DFT results

wurtzite AlN (space group P63mc), Mg on Al's site next to a vacancy of N, charge 0 | r2SCAN (remark: the vacancy's electrons may be shared out unevenly) | q_Bader(Al) at 2.4 Å from the defect centre (mean of 2 atoms, lower-valued of 2 distinct sets there) 1.79 e | Bader charge of one Al atom 2.4 Å from the defect center (higher value of the 2 types at that distance) 1.99 e | N Bader charge averaged over 3 atoms located 2.5 Å from the center of the defect -2.37 e | Bader partial charge q on one nitrogen atom lying 2.9 Å from the defect center -2.41 e | N Bader charge averaged over 2 atoms located 3.2 Å from the center of the defect -2.40 e | Al Bader charge averaged over 2 atoms located 3.2 Å from the center of the defect 2.40 e
α-aluminum oxide, Sn atom occupying an Al lattice site, charge -1, atom: Al with 6 O at 1.90 to 1.93 Å, 3.0 Å from the defect | r2SCAN | Al Bader charge q (ground state) 2.51 e | Al Bader charge variation ΔQ with respect to the perfect lattice 0.00 e
trigonal diniobium nitride (space group P-31m), Al atom occupying a N lattice site, lowest-energy inequivalent site | r2SCAN | Al Bader charge 0.39 e | Al site moment, m(Al) 0.0 μB | relaxation volume 16.1 Å^3 | minimum Al-Nb distance 2.42 Å
clean NiAl(110), surface Al atom (bonded to 6 Ni and 3 Al, and to F of the adsorbate; 0.2 Å above the adsorbate-free surface's top heavy atom; one of 4 alike) beside intact adsorbed MoF6, adsorbed at an areal density of 1.08/nm² | r2SCAN on r2SCAN+rVV10 geometries (remark: partly dissociated, with a bond stretched by over 18%) | ground-state QTAIM charge of Al 1.85 e | Bader charge on Al in the core-hole state, including the charge of the hole 0.48 e | full span of initial-state Al 2p3/2 XPS shifts within the set of like atoms (highest − lowest) 0.08 eV
added Al atom in a-Si4O5N2, charge state 0, averaged over cells | r2SCAN (remark: a learned potential made the glass; charge or spin leaves the guest in some cells) | Bader charge of Al at the transition state of migration 1.48 e | total magnetisation at the diffusion saddle point 1 μB | closest-atom distance from Al in the transition-state configuration for migration 2.01 Å | strain energy of the glass at the transition state of migration 6.01 eV
Al(111) (clean surface), surface Al atom (bonded to 9 Al, and to N of the adsorbate; 0.2 Å above the adsorbate-free surface's top heavy atom; one of 2 alike) beside intact adsorbed NH2, adsorbed at an areal density of 0.91/nm² | r2SCAN on r2SCAN+rVV10 geometries | ground-state QTAIM charge of Al 0.64 e | Bader charge on Al in the core-hole state, including the charge of the hole -0.57 e
added Al atom in a-Y2Si2O7, charge state +1, averaged over cells | r2SCAN (remark: a learned potential made the glass) | Al Bader charge, initial configuration of migration 2.58 e | net spin moment at the start of migration 0 μB | shortest interatomic distance to Al in the initial state of migration 1.77 Å | distortion energy of the amorphous matrix in the initial state of migration 9.38 eV
cubic tantalum carbide (space group Fm-3m), interstitial Al (Al_{i}) diffusion | r2SCAN | net atomic charge of Al from Bader analysis, lowest-energy state 2.34 e | Al magnetic moment in the lowest-energy configuration 0.0 μB | defect relaxation volume in the ground state 18.5 Å^3 | nearest aluminum-carbon separation in the lowest-energy state 1.92 Å | nearest aluminum-tantalum separation in the lowest-energy state 2.35 Å
clean RuAl(110), surface Al atom (bonded to 6 Ru and 3 Al, and to S of the adsorbate; level with the adsorbate-free surface's top heavy atom) beside reacted H2S (split into S (on Al and Ru) and 2 × H (on Ru)), adsorbed at an areal density of 1.00/nm² | r2SCAN on r2SCAN+rVV10 geometries (remark: other products may be lower) | ground-state QTAIM charge of Al 1.92 e | Bader charge on Al in the core-hole state, including the charge of the hole 0.64 e
one Al atom on free-standing graphene with a single C vacancy under 6% biaxial tensile strain, relaxed adsorption geometry | r2SCAN+rVV10 | q_Bader(Al) 2.36 e | Hirshfeld spin population of Al, N↑ − N↓ 0.08 μB | total spin magnetic moment 1 μB | minimum Al–C distance 1.82 Å
(101) surface of α-cristobalite SiO2 with Si-CH3 groups at a coverage of 4.9 nm⁻², Al atom (bonded to 2 C and Cl, and to O of the surface) of intact adsorbed AlMe2Cl, adsorbed at an areal density of 0.61/nm² | r2SCAN on r2SCAN+rVV10 geometries | ground-state QTAIM charge of Al 2.32 e | Bader charge on Al in the core-hole state, including the charge of the hole 2.41 e | adsorbate Bader electron gain in the core-hole state (overstates charge transfer) 0.16
added Al atom in a-MoN, initially placed in the largest voids and relaxed, averaged over sites | r2SCAN (remark: a learned potential made the glass) | net Bader charge on Al at the saddle point of the lowest-barrier jump 2.32 e | volume assigned to aluminum by Bader partitioning at the transition state of the lowest-activation-energy hop 4.8 Å^3 | magnetic moment of Al at the saddle point of the lowest-barrier hop 0.0 μB | nearest-neighbor distance of Al at the saddle point of the lowest-barrier hop 1.83 Å
tetragonal TaTiN2 (space group I41/amd), Al diffusion by exchange with a vacancy, ordered-alloy cell, substitutional defect at N as a complex with a N monovacancy | r2SCAN | net atomic charge of Al from Bader analysis, lowest-energy state 0.32 e | Al magnetic moment in the lowest-energy configuration 0.0 μB | defect relaxation volume in the ground state 11.7 Å^3 | nearest aluminum-titanium separation in the lowest-energy state 2.27 Å | nearest aluminum-tantalum separation in the lowest-energy state 2.44 Å | nearest aluminum-nitrogen separation in the lowest-energy state 2.85 Å
TiN (space group Fm-3m), Al on Ti's site at the coherent twin boundary through the cations on (111) | r2SCAN | Bader charge of Al at the site nearest the fault plane 2.50 e | d_min(Al–X) at the site nearest the fault plane, X = any neighboring atom 2.115 Å | aluminum Bader net charge away from the fault (bulk-like site) 2.54 e | shortest bond length of Al in the bulk-like region away from the fault 2.04 Å | relaxation volume far from the fault -2.0 Å^3
added Al atom in a-NbN, initially placed in the largest voids and relaxed, averaged over sites | r2SCAN (remark: a learned potential made the glass) | electrons lost by Al at its resting site (Bader analysis) 1.59 e | Bader atomic volume of Al in the relaxed resting position 8.6 Å^3 | on-site magnetic moment of aluminum in its relaxed configuration 0.0 μB | nearest-neighbor distance of Al in the relaxed structure 1.91 Å
Ge (space group Fd-3m), Al on Ge's site at the intrinsic stacking fault on (111), charge -1 | r2SCAN (VASP) | Bader charge of Al at the site nearest the fault plane 1.8 e | closest aluminum–germanium contact at the position nearest the plane of the fault 2.456 Å | Al off-site displacement (site nearest the fault plane) 0.00 Å | aluminum Bader net charge away from the fault (bulk-like site) 1.8 e | minimum Al–Ge distance far from the fault plane 2.451 Å | off-center displacement of Al far from the fault 0.00 Å
added Al atom in a-Al2SiO5, charge state 0, averaged over cells | r2SCAN (remark: a learned potential made the glass) | Al Bader charge, initial configuration of migration 2.05 e | net spin moment at the start of migration 1 μB | shortest interatomic distance to Al in the initial state of migration 1.81 Å | distortion energy of the amorphous matrix in the initial state of migration 8.47 eV
baddeleyite-type hafnia, N–Al defect pair (N_{O}–Al_{Hf}), charge +2, on the O site with 3 Hf at 2.04 to 2.14 Å, atom: Al with 4 O at 1.82 to 1.90 Å and 1 N at 1.89 Å, part of the defect | r2SCAN | Al Bader charge q (ground state) 2.48 e
metal-insulator-metal stack (amorphous HfO2, Ti3AlC(001) electrodes), Al atom (bonded to 1 O at 1.83 Å and 6 Ti at 2.71 to 3.16 Å; in the electrode's outer plane) in a stack | r2SCAN (remark: one small model of the interface; the stack's own moments are left out) | ground-state QTAIM charge of Al -0.33 e
tetragonal dimolybdenum nitride (space group I41/amd), Al diffusion by exchange with a vacancy, substitutional on the Mo site, paired with V_Mo | r2SCAN | QB(Al, TS) from Bader charge analysis 1.83 e | m_Al at the TS 0.01 μB | transition-state relaxation volume -1.1 Å^3 | shortest Al–N separation in the transition-state geometry 1.98 Å
hexagonal niobium nitride (space group P-6m2), Al diffusion by exchange with a vacancy, substitutional on the N site, paired with V_N | r2SCAN | QB(Al, TS) from Bader charge analysis 1.25 e | m_Al at the TS 0.03 μB | transition-state relaxation volume 15.1 Å^3 | shortest Al–Nb separation in the transition-state geometry 2.34 Å | shortest Al–N separation in the transition-state geometry 2.95 Å
single Al atom on a free-standing 1H-MoS2 sheet one layer thick, with one S vacancy on its upper face, stretched 6% biaxially, at its adsorption site for approach from above | r2SCAN+rVV10 | q_Bader(Al) 1.42 e | Hirshfeld spin population of Al, N↑ − N↓ 0.01 μB | total spin magnetic moment 1 μB | minimum Al–Mo distance 2.56 Å
one Al atom on a free-standing 1H-MoTe2 sheet with an isolated Mo vacancy, relaxed adsorption geometry | r2SCAN+rVV10 | q_Bader(Al) 1.98 e | Hirshfeld spin population of Al, N↑ − N↓ 0.04 μB | total spin magnetic moment 3 μB | minimum Al–Te distance 2.77 Å
cubic molybdenum (space group Im-3m), substitutional Al, supercell, N_sites = 108 | r2SCAN | Al Bader charge 1.05 e | minimum Al-Mo distance 2.76 Å | distance of the aluminum atom from its nominal lattice position 0.00 Å | nearest-neighbour coordination of aluminum 8 | relaxation volume -1.1 Å^3 | isotropic elastic dipole P_iso -1.8 eV